Simulation summary

| crystal | system | functional | remark | reaction energy for Si doping from alpha-cristobalite, expelling monoclinic-phase HfO₂ [eV per Si] |
|---|---|---|---|---|
| freestanding HfO₂ membrane with (101) faces and 6 cation layers, derived from the tetragonal P42/nmc polymorph | indexed on a 3.6 × 3.6 × 5.2 Å cell, 1×2 cell, bare, doped with 1 Si for Hf per 89 Å² cell, dopants in the second cation layer | one-shot HSE06 on r2SCAN+rVV10 orbitals and geometries | not checked against measurements | 0.598 |